At the r2SCAN, against HSE06's band edges level, a substitutional Ta impurity at the Mo site (Ta_{Mo}) in copper molybdenum oxide (Cu₂MoO₄) (Fddd) shows a defect's acceptor level, above the valence-band top of 0.14 eV and a defect's deepest level, from the nearer band edge of 0.14 eV.
According to r2SCAN+rVV10, CdHgTeSe (Cc) has a volume of 31.5 Å³ per atom.